Compound  Space group  Case  Theory  Remark  Result
monoclinic HfO2  P21/c  Ti on Hf's site next to interstitial N, charge +1  r2SCAN meta-GGA  -  Bader partial charge q on one hafnium atom lying 3.1 Å from the defect center 2.65 e; Bader partial charge q on one oxygen atom lying 3.1 Å from the defect center -1.28 e; Bader partial charge q on one oxygen atom lying 3.2 Å from the defect center -1.27 e; Bader partial charge q on one hafnium atom lying 3.3 Å from the defect center 2.65 e; Bader partial charge q on one oxygen atom lying 3.5 Å from the defect center -1.35 e; Bader partial charge q on one hafnium atom lying 3.5 Å from the defect center 2.65 e
a parallel bilayer of CdI2-type ZnCl2 on PtS2 in AbC BcA stacking  -  sites lettered from the bottom, anions in capitals, strained to a common lattice  optB86b-vdW  not checked against measurements  relative stacking energy (AbC AbC taken as zero) 1.47 meV per unit cell; interlayer distance between facing atomic planes 3.068 Å; electrostatic potential step Δφ across the slab (vacuum above minus below) 139.5 mV; frequency of the shearing vibration between rigid layers 16.6 1/cm; rigid-layer breathing mode frequency 33.2 1/cm
AlHCl2 on the Al/Cu-terminated (101) facet of the θ phase of CuAl2  -  -  r2SCAN+rVV10//rev-vdW-DF2  the same calculation in rev-vdW-DF2 missed its lab check  adsorbate binding energy (negative = attractive) -1.60 eV; E_f [reference phases: Al(s), HCl(g), H2(g)] -3.28 eV
a-GaZnO (Ga:Zn = 1:5)  -  Zn atom (bonded to 5 O at 2.00 to 2.11 Å), defect-free, melt-quenched sample 3  LAK on r2SCAN geometries  such values missed their lab check; a learned potential made the glass  ⁶⁷Zn quadrupolar coupling constant C_Q 11.0 MHz
bixbyite indium oxide  Ia-3  Be dopant on an In site (Be_In), charge 0, spin 1/2, on the In site with 6 O at a mean 2.19 Å, about C1 symmetry, nucleus: In with 6 O at 2.09 to 2.21 Å, 2.18 Å from the atom with the most spin  DD-PBE0 on HSE06 geometries  a lower, rearranged state exists  quadrupolar coupling constant CQ of ¹¹⁵In -175 MHz; local spin population from Voronoi analysis -0.009 electrons
reaction Ru(Me-amd)2(CO)2* → Ru(Me-amd)2(CO)* + CO* on Ru(0001) precovered with 5.7 CO per nm²  -  1.59 nm² cell, Me-amd: N,N'-dimethylacetamidinate  RPBE//rev-vdW-DF2  the clean surface was searched harder than the layer  transition-state destabilization relative to the clean surface, both energies referenced to the gas (positive = less stable) 2.07 eV
the reaction Rh(Cp)* → Rh(cyclo[CCHCHCHCH])* + H* on Al/Rh-terminated RhAl(110) precovered with 2.0 Al(CH3) per nm²  -  1.01 nm² cell  harmonic transition-state theory on optB88-vdW//rev-vdW-DF2  the same calculation in rev-vdW-DF2 missed its lab check on clean surfaces' barriers; an adsorbed state may be short-lived  base-10 logarithm of the per-site reverse rate constant in s⁻¹ at 300 °C and unit coverages 7.9
4H-silicon carbide  -  F–Ti complex (F_C–Ti_Si), 4H polytype, charge 0, spin 1/2, on the hexagonal site of Si and the quasi-cubic site of C, about Cs symmetry, nucleus: F with 1 Si at 1.62 Å and 1 Ti at 2.02 Å, part of the defect, 2.02 Å from the atom with the most spin  HSE06 hybrid DFT  -  local spin population from Voronoi analysis 0.059 electrons; PAW-sphere p spin population of the atom 0.026 electrons